First-principles data

formula & case & method & remark & result \\
\hline
adsorbate-free Rh(111) & S atom (bonded to 2 O, and to 2 Rh of the surface) of intact adsorbed SO2, coverage 1.01 per nm² & r²SCAN ΔSCF on r²SCAN+rVV10 geometries & not checked against measurements & core-level S 2p3/2 binding-energy shift (relative to S bonded to 2 O in gaseous SO2, after adding the adsorbate-free surface's work function) -4.62 eV; initial-state part of the S 2p3/2 shift (relative to S bonded to 2 O in gaseous SO2, after adding the adsorbate-free surface's work function) -0.23 eV; final-state (screening) part of the S 2p3/2 shift (relative to S bonded to 2 O in gaseous SO2, after adding the adsorbate-free surface's work function) -4.39 eV \\
Ru(0001) slab with an ordered (2×2) overlayer of O adatoms in threefold hcp positions (¼ monolayer) & S atom (in C6H5S; bonded to C, and to 2 Ru of the surface) of reacted PhSH (split into C6H5S (on O and Ru) and H (on Ru)), coverage 0.99 per nm² & RPBE ΔSCF on r²SCAN+rVV10 geometries & not checked against measurements; other products may be lower & core-level S 2p3/2 binding-energy shift (relative to S bonded to H and C in gaseous PhSH, after adding the adsorbate-free surface's work function) -2.10 eV \\